{"compound": "acetylacetonate (acac) overlayer on the Al-terminated Ni2Al3(10-11) surface", "system": "1.93 nm² cell, acac: acetylacetonate", "method": "r2SCAN+rVV10//rev-vdW-DF2", "remark": "not checked against measurements", "average formation energy per adsorbate at a coverage of 3.6 nm⁻², relative to gas-phase CH4, H2O and H2 [eV]": 3.21}
{"compound": "acetylacetonate (acac) adlayer on Ir(100)", "system": "1.86 nm² cell, acac: acetylacetonate", "method": "RPBE//rev-vdW-DF2", "remark": "not checked against measurements; at best metastable in rev-vdW-DF2; lies above a mixture of thinner and denser layers in rev-vdW-DF2", "average formation energy per adsorbate at a coverage of 3.8 nm⁻², relative to gas-phase CH4, H2O and H2 [eV]": 7.23}
{"compound": "layer of adsorbed OH on the Al/Cu-terminated (001) facet of η2-CuAl (lattice axes ordered b < c < a)", "system": "1.23 nm² surface supercell", "method": "r2SCAN+rVV10//rev-vdW-DF2", "remark": "not checked against measurements; the surface itself rearranges; may be far too high, as forms that rebuild the surface were set aside", "average formation energy per adsorbate at a coverage of 10.6 nm⁻², relative to gas-phase H2O and H2 [eV]": -1.44}
{"compound": "an adlayer of C2H5 on Al-terminated NiAl(100)", "system": "1.0 nm² cell", "method": "r2SCAN+rVV10//rev-vdW-DF2", "remark": "not checked against measurements; a forced packing, past saturation", "average formation energy per adsorbate at a coverage of 10.0 nm⁻², relative to gas-phase CH4 and H2 [eV]": 1.47, "average formation energy per adsorbate at a coverage of 12.1 nm⁻², relative to gas-phase CH4 and H2 [eV]": 2.39}
{"compound": "atomic hydrogen overlayer on the rhodium (100) surface", "system": "1.16 nm² surface supercell", "method": "RPBE//rev-vdW-DF2", "adsorbate formation energy averaged over the layer, 0.9 nm⁻², with the chemical potential set by H2(g) [eV]": -0.37, "adsorbate formation energy averaged over the layer, 2.6 nm⁻², with the chemical potential set by H2(g) [eV]": -0.37, "adsorbate formation energy averaged over the layer, 5.2 nm⁻², with the chemical potential set by H2(g) [eV]": -0.37, "adsorbate formation energy averaged over the layer, 7.7 nm⁻², with the chemical potential set by H2(g) [eV]": -0.35, "adsorbate formation energy averaged over the layer, 10.3 nm⁻², with the chemical potential set by H2(g) [eV]": -0.34, "adsorbate formation energy averaged over the layer, 13.8 nm⁻², with the chemical potential set by H2(g) [eV]": -0.33}